Simulation summary

ωB97M-V//ωB97X-D3(BJ) run on gas-phase dissociative electron attachment e⁻ + BEtCl2 → BCl2⁻ + C2H5 (remark: not checked against measurements) finished: thermochemical threshold energy at 0 K = 3.04 eV
ωB97M-V//ωB97X-D3(BJ) run on gas-phase dissociative ionization e⁻ + Si(NH2)(OMe)2 → Si(OMe)2⁺ + NH2 + 2 e⁻ (remark: not checked against measurements) finished: thermochemical threshold energy at 0 K = 10.89 eV
CCSD(T)//ωB97X-D3(BJ) run on gas-phase dissociative ionization e⁻ + Ge(OH)(OiPr) → Ge(OH) + OiPr⁺ (rearranged) + 2 e⁻ (remark: not checked against measurements) finished: thermochemical threshold energy at 0 K = 9.83 eV
ωB97M-V//ωB97X-D3(BJ) run on gas-phase dissociative ionization e⁻ + SnF4(PMe3) → SnF3(PMe3)⁺ (as loosely held pieces) + F + 2 e⁻ (remark: not checked against measurements) finished: thermochemical threshold energy at 0 K = 9.74 eV
PBE0-D3(BJ)//ωB97X-D3(BJ) run on Br⁻ formation from gaseous GeOBr2 by electron-induced ion-pair dissociation, leaving a rearranged GeOBr⁺ fragment (remark: not checked against measurements) finished: thermochemical threshold energy at 0 K = 8.40 eV
CCSD(T)//ωB97X-D3(BJ) run on the gas-phase dissociative ionization e⁻ + Ru(CO)(PF3) → Ru(CO) + PF3⁺ + 2 e⁻ (remark: not checked against measurements; some of this molecule's thresholds have a large triples correction; a ground state's spin is unsure) finished: thermochemical threshold energy at 0 K = 13.23 eV
ωB97M-V//ωB97X-D3(BJ) run on gas-phase electron-impact dissociative ionization e + LaCl2I → LaCl2⁺ + I + 2e (remark: not checked against measurements; includes a large, rough spin-orbit shift) finished: thermochemical threshold energy at 0 K = 9.72 eV
r2SCAN-D4//ωB97X-D3(BJ) run on gas-phase dissociative electron attachment e⁻ + ScCl2(OiPr) → ScCl2⁻ + OiPr (remark: not checked against measurements) finished: thermochemical threshold energy at 0 K = 3.64 eV
B2GP-PLYP-D3(BJ)//ωB97X-D3(BJ) run on production of CH2⁻ plus CN by dissociative attachment of a free electron to vapor-phase CH2CN, parent molecule: cyanomethyl radical (remark: not checked against measurements) finished: thermochemical threshold energy at 0 K = 5.45 eV
CCSD(T)//ωB97X-D3(BJ) run on gas-phase dissociative ionization e⁻ + AlF3(OMe2) → AlF2(OMe2)⁺ + F + 2 e⁻ (remark: not checked against measurements) finished: thermochemical threshold energy at 0 K = 13.18 eV
ωB97M-V//ωB97X-D3(BJ) run on the gas-phase dissociative ionization e⁻ + HfCp2(OMe) → HfCp(OMe) + Cp⁺ + 2 e⁻ (remark: not checked against measurements; spin-contaminated) finished: thermochemical threshold energy at 0 K = 12.64 eV
ωB97M-V//ωB97X-D3(BJ) run on the gas-phase dissociative ionization e⁻ + SnCl3(OEt) → SnCl2(OEt) + Cl⁺ + 2 e⁻ (remark: not checked against measurements) finished: thermochemical threshold energy at 0 K = 16.59 eV
CCSD(T)//ωB97X-D3(BJ) run on the gas-phase dissociative ionization e⁻ + GaHFCl → GaHF + Cl⁺ + 2 e⁻ (remark: not checked against measurements) finished: thermochemical threshold energy at 0 K = 17.27 eV
ωB97M-V//ωB97X-D3(BJ) run on gas-phase dissociative ionization e⁻ + Fe(C4H6)(CO) → Fe(CO)⁺ + 1,3-C4H6 + 2 e⁻, ligand: butadiene (remark: not checked against measurements; spin-contaminated) finished: thermochemical threshold energy at 0 K = 8.63 eV
B2GP-PLYP-D3(BJ)//ωB97X-D3(BJ) run on gas-phase dissociative electron attachment e⁻ + AsMe2(SMe) → AsMe2 + SMe⁻ (remark: not checked against measurements) finished: thermochemical threshold energy at 0 K = 0.86 eV
B2GP-PLYP-D3(BJ)//ωB97X-D3(BJ) run on the gas-phase ion-pair formation e⁻ + Ge(O)H → GeH⁺ + O⁻ + e⁻ (remark: not checked against measurements) finished: thermochemical threshold energy at 0 K = 10.82 eV
PBE0-D3(BJ)//ωB97X-D3(BJ) run on the gas-phase dissociative electron attachment e⁻ + Co(SiH3)(CO)4 → Co(CO)4 + SiH3⁻ (remark: not checked against measurements; the double hybrid and the other functionals disagree) finished: thermochemical threshold energy at 0 K = 0.98 eV
B2GP-PLYP-D3(BJ)//ωB97X-D3(BJ) run on gas-phase dissociative ionization e⁻ + Si(SiMe3)F3 → Si(SiMe3)F2 + F⁺ + 2 e⁻ (remark: not checked against measurements) finished: thermochemical threshold energy at 0 K = 24.16 eV
PBE0-D3(BJ)//ωB97X-D3(BJ) run on dissociative (e, 2e) ionisation of an isolated Pd(allyl) molecule into a singly charged palladium cation and neutral allyl (remark: not checked against measurements) finished: thermochemical threshold energy at 0 K = 9.97 eV
r2SCAN-D4//ωB97X-D3(BJ) run on gas-phase electron-impact dissociative ionization e + TiCl3(OAc) → TiCl2(OAc)⁺ + Cl + 2e (remark: not checked against measurements) finished: thermochemical threshold energy at 0 K = 11.19 eV
PBE0-D3(BJ)//ωB97X-D3(BJ) run on gas-phase ion-pair formation e⁻ + GeMe3(SiH3) → GeMe3⁺ + SiH3⁻ + e⁻ (remark: not checked against measurements) finished: thermochemical threshold energy at 0 K = 8.03 eV
ωB97M-V//ωB97X-D3(BJ) run on gas-phase dissociative ionization e⁻ + HfCp2H2 → HfCp2H⁺ + H + 2 e⁻ (remark: not checked against measurements) finished: thermochemical threshold energy at 0 K = 8.81 eV
ωB97M-V//ωB97X-D3(BJ) run on electron-impact ion-pair formation from gas-phase Fe(CO)(NO) producing Fe(NO)⁻ and CO⁺ (remark: not checked against measurements; spin-contaminated) finished: thermochemical threshold energy at 0 K = 14.18 eV
B2GP-PLYP-D3(BJ)//ωB97X-D3(BJ) run on dissociative electron capture by gaseous AsOBr2 to give AsBr2⁻ and atomic oxygen (remark: not checked against measurements; a ground state's spin is unsure) finished: thermochemical threshold energy at 0 K = 1.38 eV
CCSD(T)//ωB97X-D3(BJ) run on gas-phase dissociative electron attachment e⁻ + GaEt2Cl → GaEt2⁻ + Cl (remark: not checked against measurements) finished: thermochemical threshold energy at 0 K = 3.62 eV
B2GP-PLYP-D3(BJ)//ωB97X-D3(BJ) run on gas-phase dissociative electron attachment e⁻ + MoCp(CO)2(NO) → MoCp(CO)2⁻ + NO (remark: not checked against measurements) finished: thermochemical threshold energy at 0 K = 2.15 eV
r2SCAN-D4//ωB97X-D3(BJ) run on gas-phase DEA channel BF3(py) + e⁻ → F⁻ + BF2(py), py: pyridine (remark: not checked against measurements) finished: thermochemical threshold energy at 0 K = 2.35 eV
PBE0-D3(BJ)//ωB97X-D3(BJ) run on gas-phase dissociative ionization e⁻ + GaMe2(OtBu) → GaMe(OtBu)⁺ + CH3 + 2 e⁻ (remark: not checked against measurements) finished: thermochemical threshold energy at 0 K = 9.31 eV
ωB97M-V//ωB97X-D3(BJ) run on gas-phase dissociative ionization e⁻ + SnCl2(OiPr) → SnCl2 + OiPr⁺ (rearranged) + 2 e⁻ (remark: not checked against measurements) finished: thermochemical threshold energy at 0 K = 6.95 eV
PBE0-D3(BJ)//ωB97X-D3(BJ) run on gas-phase electron-impact dissociative ionization e + SeH(NH2) → Se(NH2)⁺ + H + 2e (remark: not checked against measurements) finished: thermochemical threshold energy at 0 K = 11.30 eV
ωB97M-V//ωB97X-D3(BJ) run on gas-phase EI fragmentation SeO2Br2 + e⁻ → [SeO2Br]⁺ (rearrangement ion) + Br + 2e⁻ (remark: not checked against measurements) finished: thermochemical threshold energy at 0 K = 10.29 eV
ωB97M-V//ωB97X-D3(BJ) run on the gas-phase dissociative ionization e⁻ + allyl → CH2=C=CH2⁺ + H + 2 e⁻, parent molecule: allyl radical (remark: not checked against measurements) finished: thermochemical threshold energy at 0 K = 11.82 eV